Relaxed structures from a DFT study of cyclo[CH(SiI)CHCHCHCH] adsorbed on Mo/Si-terminated tetragonal MoSi2(110)

They can include metastable forms and reference structures, such as a clean host or a free molecule. Learned potentials proposed many of the starting structures, and made any amorphous part.

A slab (C5H5IMo28Si57), relaxed in rev-vdW-DF2 with the first 42 atoms held:
96
Lattice="12.0174 0 0 -6.0044 10.4182 0 0 0 25" pbc="T T F"
Si 10.746 0.245 6
Mo 8.155 0.744 6
Si 5.564 1.243 6
Si 3.021 1.733 6
Mo 0.43 2.232 6
Si 9.857 2.732 6
Si 7.314 3.222 6
Mo 4.723 3.721 6
Si 2.132 4.22 6
Si -0.411 4.71 6
Mo -3.002 5.209 6
Si 6.424 5.708 6
Si 3.881 6.198 6
Mo 1.29 6.697 6
Si -1.301 7.197 6
Si -3.844 7.686 6
Mo 5.583 8.186 6
Si 2.992 8.685 6
Si 0.449 9.175 6
Mo -2.142 9.674 6
Si -4.733 10.173 6
Mo 0 0 8.274
Si 9.426 0.499 8.274
Si 6.884 0.989 8.274
Mo 4.293 1.488 8.274
Si 1.702 1.988 8.274
Si -0.841 2.477 8.274
Mo 8.585 2.977 8.274
Si 5.994 3.476 8.274
Si 3.451 3.966 8.274
Mo 0.86 4.465 8.274
Si -1.731 4.964 8.274
Si 7.744 5.454 8.274
Mo 5.153 5.953 8.274
Si 2.562 6.452 8.274
Si 0.019 6.942 8.274
Mo -2.572 7.441 8.274
Si 6.854 7.941 8.274
Si 4.312 8.431 8.274
Mo 1.721 8.93 8.274
Si -0.871 9.429 8.274
Si -3.413 9.919 8.274
Mo 8.151 0.731 10.53
Mo 0.436 2.255 10.522
Si -0.427 4.715 10.547
Mo -3 5.211 10.501
Mo 1.294 6.693 10.534
Si -1.314 7.195 10.53
Si -3.854 7.69 10.548
Mo 5.584 8.2 10.507
Mo -2.146 9.655 10.494
Si 10.745 0.26 10.562
Si 5.565 1.229 10.575
Si 3.017 1.72 10.568
Si 9.863 2.728 10.563
Si 7.319 3.225 10.573
Mo 4.737 3.738 10.649
Si 2.142 4.226 10.573
Si 6.434 5.723 10.582
Si 3.909 6.203 10.552
Si 2.995 8.696 10.567
Si 0.439 9.175 10.566
Si -4.728 10.184 10.554
Mo 0.005 0.036 12.7
Mo 4.264 1.374 12.696
Mo 8.611 2.976 12.699
Si 2.657 6.505 12.71
Si -0.053 6.936 12.726
Mo -2.592 7.414 12.682
Si 9.404 0.515 12.832
Si 6.908 0.967 12.839
Si 1.668 1.978 12.825
Si -0.811 2.501 12.837
Mo 0.862 4.531 12.759
Si -1.774 4.971 12.827
Si 7.741 5.437 12.786
Mo 5.185 6.126 12.818
Si 6.873 8.004 12.796
Si 4.342 8.505 12.793
Mo 1.7 8.901 12.764
Si -0.918 9.391 12.795
Si -3.415 9.883 12.805
Si 3.372 3.85 12.947
Si 6.089 3.342 12.996
C 3.951 3.792 14.825
C 5.498 3.834 14.797
Si 1.708 5.455 14.835
C 5.806 5.305 14.925
C 4.613 6.039 15.133
H 3.541 2.887 15.306
H 6.787 5.65 15.264
C 3.485 5.096 15.5
H 4.626 7.053 15.535
H 5.975 3.202 15.57
I 1.529 8.105 15.578
H 3.436 4.99 16.605

A slab (C5H5IMo28Si57), relaxed in rev-vdW-DF2 with the first 42 atoms held:
96
Lattice="12.0174 0 0 -6.0044 10.4182 0 0 0 25" pbc="T T F"
Si 10.746 0.245 6
Mo 8.155 0.744 6
Si 5.564 1.243 6
Si 3.021 1.733 6
Mo 0.43 2.232 6
Si 9.857 2.732 6
Si 7.314 3.222 6
Mo 4.723 3.721 6
Si 2.132 4.22 6
Si -0.411 4.71 6
Mo -3.002 5.209 6
Si 6.424 5.708 6
Si 3.881 6.198 6
Mo 1.29 6.697 6
Si -1.301 7.197 6
Si -3.844 7.686 6
Mo 5.583 8.186 6
Si 2.992 8.685 6
Si 0.449 9.175 6
Mo -2.142 9.674 6
Si -4.733 10.173 6
Mo 0 0 8.274
Si 9.426 0.499 8.274
Si 6.884 0.989 8.274
Mo 4.293 1.488 8.274
Si 1.702 1.988 8.274
Si -0.841 2.477 8.274
Mo 8.585 2.977 8.274
Si 5.994 3.476 8.274
Si 3.451 3.966 8.274
Mo 0.86 4.465 8.274
Si -1.731 4.964 8.274
Si 7.744 5.454 8.274
Mo 5.153 5.953 8.274
Si 2.562 6.452 8.274
Si 0.019 6.942 8.274
Mo -2.572 7.441 8.274
Si 6.854 7.941 8.274
Si 4.312 8.431 8.274
Mo 1.721 8.93 8.274
Si -0.871 9.429 8.274
Si -3.413 9.919 8.274
Mo 8.152 0.749 10.504
Mo 0.428 2.246 10.508
Mo 4.719 3.685 10.516
Mo -2.999 5.228 10.523
Mo 1.3 6.699 10.508
Si -1.283 7.195 10.544
Si 0.46 9.173 10.535
Mo -2.15 9.665 10.53
Si 10.741 0.264 10.579
Si 5.574 1.237 10.567
Si 3.016 1.734 10.559
Si 9.855 2.743 10.557
Si 7.312 3.221 10.56
Si 2.141 4.223 10.559
Si -0.411 4.721 10.563
Si 6.422 5.688 10.567
Si 3.879 6.182 10.572
Si -3.85 7.691 10.572
Mo 5.578 8.206 10.646
Si 2.999 8.691 10.569
Si -4.76 10.185 10.552
Mo 8.592 2.986 12.705
Mo 0.865 4.485 12.703
Mo 5.139 5.837 12.695
Mo 1.716 8.944 12.691
Si -0.813 9.4 12.725
Si -3.492 9.99 12.709
Mo 0.028 0.171 12.817
Si 9.419 0.491 12.791
Si 6.939 1.003 12.814
Mo 4.293 1.428 12.751
Si 1.7 2.054 12.785
Si -0.849 2.545 12.795
Si 5.97 3.431 12.822
Si 3.469 3.924 12.821
Si -1.743 4.985 12.831
Si 7.773 5.417 12.819
Si 2.551 6.436 12.828
Si 0.061 6.949 12.818
Mo -2.546 7.487 12.76
Si 6.889 7.799 12.949
Si 4.188 8.338 12.999
C 6.336 7.957 14.828
C 4.915 8.573 14.803
Si -2.978 8.668 14.835
C 5.176 10.053 14.933
C -5.459 10.289 15.133
H 10.4 0.319 15.277
H 6.38 6.966 15.313
H 0.912 0.818 15.532
C -4.762 8.994 15.499
I 4.189 0.635 15.573
H 4.237 8.16 15.573
H -4.754 8.88 16.604

A slab (C5H5IMo28Si57), relaxed in rev-vdW-DF2 with the first 42 atoms held:
96
Lattice="12.0174 0 0 -6.0044 10.4182 0 0 0 25" pbc="T T F"
Si 10.746 0.245 6
Mo 8.155 0.744 6
Si 5.564 1.243 6
Si 3.021 1.733 6
Mo 0.43 2.232 6
Si 9.857 2.732 6
Si 7.314 3.222 6
Mo 4.723 3.721 6
Si 2.132 4.22 6
Si -0.411 4.71 6
Mo -3.002 5.209 6
Si 6.424 5.708 6
Si 3.881 6.198 6
Mo 1.29 6.697 6
Si -1.301 7.197 6
Si -3.844 7.686 6
Mo 5.583 8.186 6
Si 2.992 8.685 6
Si 0.449 9.175 6
Mo -2.142 9.674 6
Si -4.733 10.173 6
Mo 0 0 8.274
Si 9.426 0.499 8.274
Si 6.884 0.989 8.274
Mo 4.293 1.488 8.274
Si 1.702 1.988 8.274
Si -0.841 2.477 8.274
Mo 8.585 2.977 8.274
Si 5.994 3.476 8.274
Si 3.451 3.966 8.274
Mo 0.86 4.465 8.274
Si -1.731 4.964 8.274
Si 7.744 5.454 8.274
Mo 5.153 5.953 8.274
Si 2.562 6.452 8.274
Si 0.019 6.942 8.274
Mo -2.572 7.441 8.274
Si 6.854 7.941 8.274
Si 4.312 8.431 8.274
Mo 1.721 8.93 8.274
Si -0.871 9.429 8.274
Si -3.413 9.919 8.274
Mo 8.162 0.753 10.523
Mo 0.433 2.228 10.512
Si 7.337 3.224 10.538
Si 2.113 4.229 10.543
Mo 9.013 5.202 10.512
Mo 1.287 6.7 10.504
Mo 5.584 8.197 10.497
Mo -2.137 9.69 10.518
Si 10.744 0.241 10.564
Si 5.56 1.238 10.602
Si 3.018 1.733 10.607
Si 9.88 2.728 10.567
Mo 4.714 3.708 10.604
Si -0.428 4.718 10.552
Si 6.423 5.721 10.595
Si 3.882 6.209 10.599
Si -1.299 7.202 10.556
Si -3.848 7.69 10.552
Si 2.997 8.682 10.558
Si 0.446 9.178 10.565
Si -4.73 10.175 10.555
Mo 0.813 4.481 12.692
Mo -2.571 7.463 12.694
Mo 1.723 8.928 12.705
Mo 6.014 10.396 12.706
Si 9.413 0.47 12.819
Si 6.938 0.94 12.834
Si -0.804 2.464 12.824
Mo 8.615 2.97 12.755
Si 6.147 3.398 12.761
Si 3.268 3.96 12.825
Si -1.763 5.006 12.822
Si 7.797 5.485 12.836
Mo 5.164 5.989 12.791
Si 2.508 6.462 12.835
Si 0.031 6.945 12.814
Si 6.838 7.931 12.798
Si 4.329 8.418 12.804
Si -0.893 9.414 12.816
Si -3.405 9.908 12.768
Mo 4.3 1.508 12.885
Si 1.624 1.99 12.86
Si 4.808 4.001 14.518
H -2.561 10.25 15.279
C 3.54 0.906 15.42
H 5.753 1.132 15.509
C 4.76 1.578 15.516
I 8.375 3.058 15.565
C 2.489 1.77 15.931
H 1.432 1.507 15.967
C 4.497 2.932 16.105
C 3.038 2.942 16.362
H 2.498 3.794 16.774
H 5.178 3.256 16.902

A slab (C5H5IMo28Si57), relaxed in rev-vdW-DF2 with the first 42 atoms held:
96
Lattice="12.0174 0 0 -6.0044 10.4182 0 0 0 25" pbc="T T F"
Si 10.746 0.245 6
Mo 8.155 0.744 6
Si 5.564 1.243 6
Si 3.021 1.733 6
Mo 0.43 2.232 6
Si 9.857 2.732 6
Si 7.314 3.222 6
Mo 4.723 3.721 6
Si 2.132 4.22 6
Si -0.411 4.71 6
Mo -3.002 5.209 6
Si 6.424 5.708 6
Si 3.881 6.198 6
Mo 1.29 6.697 6
Si -1.301 7.197 6
Si -3.844 7.686 6
Mo 5.583 8.186 6
Si 2.992 8.685 6
Si 0.449 9.175 6
Mo -2.142 9.674 6
Si -4.733 10.173 6
Mo 0 0 8.274
Si 9.426 0.499 8.274
Si 6.884 0.989 8.274
Mo 4.293 1.488 8.274
Si 1.702 1.988 8.274
Si -0.841 2.477 8.274
Mo 8.585 2.977 8.274
Si 5.994 3.476 8.274
Si 3.451 3.966 8.274
Mo 0.86 4.465 8.274
Si -1.731 4.964 8.274
Si 7.744 5.454 8.274
Mo 5.153 5.953 8.274
Si 2.562 6.452 8.274
Si 0.019 6.942 8.274
Mo -2.572 7.441 8.274
Si 6.854 7.941 8.274
Si 4.312 8.431 8.274
Mo 1.721 8.93 8.274
Si -0.871 9.429 8.274
Si -3.413 9.919 8.274
Si 10.736 0.259 10.545
Mo 8.15 0.74 10.51
Mo 0.432 2.251 10.495
Mo 4.727 3.731 10.534
Mo 1.294 6.693 10.5
Mo -2.147 9.672 10.516
Si 5.56 1.229 10.559
Si 3.016 1.736 10.559
Si 9.866 2.722 10.564
Si 7.308 3.199 10.567
Si 2.139 4.222 10.556
Si -0.412 4.717 10.565
Mo 9.012 5.203 10.55
Si 6.421 5.717 10.591
Si 3.889 6.193 10.593
Si -1.296 7.197 10.563
Si -3.847 7.689 10.628
Mo 5.579 8.171 10.554
Si 2.994 8.676 10.558
Si 0.439 9.171 10.555
Si -4.735 10.191 10.56
Mo -0.041 0.08 12.693
Mo 4.286 1.478 12.703
Mo 0.878 4.488 12.703
Mo 1.702 8.901 12.693
Si 9.388 0.417 12.796
Si 6.902 0.938 12.818
Si 1.671 2.005 12.811
Si -0.804 2.538 12.79
Mo 8.611 2.909 12.77
Si 5.938 3.394 12.83
Si 3.463 3.949 12.824
Si -1.706 4.973 12.843
Si 7.72 5.206 12.766
Si 2.538 6.451 12.791
Si 0.02 6.936 12.806
Mo -2.578 7.471 12.785
Si 4.292 8.46 12.848
Si -0.896 9.424 12.822
Si -3.4 9.955 12.834
Mo 5.172 5.926 12.874
Si 6.781 8.184 12.875
Si 7.606 6.759 14.445
H 3.316 5.814 15.261
H 5.605 4.466 15.449
C 4.299 6.265 15.392
C 5.498 5.548 15.453
I 8.554 3.068 15.578
C 6.542 6.448 16.044
C 4.521 7.589 15.951
H 3.759 8.364 16.027
C 5.815 7.696 16.365
H 7.193 6.001 16.807
H 6.283 8.58 16.794

A slab (C5H5IMo28Si57), relaxed in rev-vdW-DF2 with the first 42 atoms held:
96
Lattice="12.0174 0 0 -6.0044 10.4182 0 0 0 25" pbc="T T F"
Si 10.746 0.245 6
Mo 8.155 0.744 6
Si 5.564 1.243 6
Si 3.021 1.733 6
Mo 0.43 2.232 6
Si 9.857 2.732 6
Si 7.314 3.222 6
Mo 4.723 3.721 6
Si 2.132 4.22 6
Si -0.411 4.71 6
Mo -3.002 5.209 6
Si 6.424 5.708 6
Si 3.881 6.198 6
Mo 1.29 6.697 6
Si -1.301 7.197 6
Si -3.844 7.686 6
Mo 5.583 8.186 6
Si 2.992 8.685 6
Si 0.449 9.175 6
Mo -2.142 9.674 6
Si -4.733 10.173 6
Mo 0 0 8.274
Si 9.426 0.499 8.274
Si 6.884 0.989 8.274
Mo 4.293 1.488 8.274
Si 1.702 1.988 8.274
Si -0.841 2.477 8.274
Mo 8.585 2.977 8.274
Si 5.994 3.476 8.274
Si 3.451 3.966 8.274
Mo 0.86 4.465 8.274
Si -1.731 4.964 8.274
Si 7.744 5.454 8.274
Mo 5.153 5.953 8.274
Si 2.562 6.452 8.274
Si 0.019 6.942 8.274
Mo -2.572 7.441 8.274
Si 6.854 7.941 8.274
Si 4.312 8.431 8.274
Mo 1.721 8.93 8.274
Si -0.871 9.429 8.274
Si -3.413 9.919 8.274
Mo 8.16 0.754 10.521
Mo 0.441 2.246 10.528
Mo 4.72 3.715 10.518
Si -0.381 4.708 10.515
Mo 1.287 6.681 10.518
Mo 5.58 8.187 10.511
Mo -2.139 9.677 10.503
Si 10.742 0.244 10.573
Si 5.57 1.242 10.565
Si 3.022 1.725 10.575
Si 9.859 2.723 10.573
Si 7.31 3.223 10.609
Si 2.145 4.214 10.581
Mo 9.005 5.201 10.556
Si 6.404 5.712 10.55
Si 3.869 6.202 10.558
Si -1.3 7.207 10.584
Si -3.845 7.692 10.591
Si 2.993 8.689 10.56
Si 0.445 9.176 10.562
Si -4.731 10.171 10.561
Si -1.605 4.933 12.645
Mo 0.004 0.001 12.716
Mo 4.299 1.46 12.717
Mo 5.107 5.958 12.708
Mo 1.723 8.941 12.701
Si 9.395 0.489 12.833
Si 6.916 0.974 12.823
Si 1.69 1.958 12.835
Si -0.814 2.438 12.809
Mo 8.591 3.023 12.821
Si 3.487 3.955 12.821
Mo 0.851 4.466 12.817
Si 7.597 5.495 12.837
Si 2.519 6.468 12.814
Mo -2.578 7.426 12.773
Si 6.797 7.95 12.84
Si 4.325 8.43 12.822
Si -0.895 9.42 12.816
Si -3.39 9.886 12.803
Si 5.922 3.476 12.872
Si 0.059 6.982 12.853
Si -2.785 5.287 14.545
C -0.109 4.077 15.221
H -0.166 2.997 15.341
C 1.107 4.794 15.276
H 2.08 4.322 15.419
I 7.907 2.714 15.604
C -1.217 4.96 15.749
C 0.799 6.144 15.758
H 1.538 6.937 15.868
C -0.526 6.247 16.04
H -1.038 7.147 16.382
H -1.682 4.486 16.631
